First-principles data

With rSCAN, we obtain for Fe3LaB4O12 in #155 (-0.75% biaxial strain in the (0001) plane) (remark: not the ground state) a highest spin moment of any atom of 4.187 μ_B.

Calculations on FeMn2Li3O6 in #12 with PBE+U yield a highest spin moment of any atom of 4.250 μ_B.

With GGA-PBEsol, we obtain for WHfEuKO6 in #216 (at 3 GPa) a highest spin moment of any atom of 6.726 μ_B.

Calculations on MnSb2F12 in #2 with rev-vdW-DF2 yield a highest spin moment of any atom of 4.540 μ_B.

Calculations on CrBiLiO4 in #95 with PBE+U yield a highest spin moment of any atom of 2.030 μ_B.

With GGA-PBE, we obtain for Mn3V3B4 in #38 a highest spin moment of any atom of 1.760 μ_B.

With r²SCAN, we obtain for Fe3MnNa4O8 in #10 a highest spin moment of any atom of 4.100 μ_B.

Calculations on MnI2 in P-3m1 (at 8 GPa) with rev-vdW-DF2 (remark: not the ground state) yield a highest spin moment of any atom of 4.252 μ_B. Experiment gives MnI2 (trigonal, P-3m1) at ambient pressure an ordered moment of 4.6 μB (for Mn, 1.3 K).

With PBE+U, we obtain for Co3Ba2KO6 in #42 a highest spin moment of any atom of 1.730 μ_B.

Calculations on VMgNa2F8 in #82 with r²SCAN yield a highest spin moment of any atom of 0.990 μ_B.

With r²SCAN, we obtain for CrMg3O4F in #140 a highest spin moment of any atom of 2.680 μ_B.

With revPBE, we obtain for ZnCoO2 in #8 a highest spin moment of any atom of 2.271 μ_B.